DFT results

1. Sn2Cu17 in R-3m, No. 166: r²SCAN bulk modulus 130 GPa
2. Ni7Bi16SrO48 in C2/m, No. 12: r2SCAN+U density 8.24 g/cm³, energy above competing phases 39 meV/atom, states at Fermi level 0.04 per eV per atom
3. LiFePO4 in Pnma: HSE06 calculated least direct gap 4.15 eV
4. LiAg4In3 in P-1: r²SCAN formation energy -0.12 eV per atom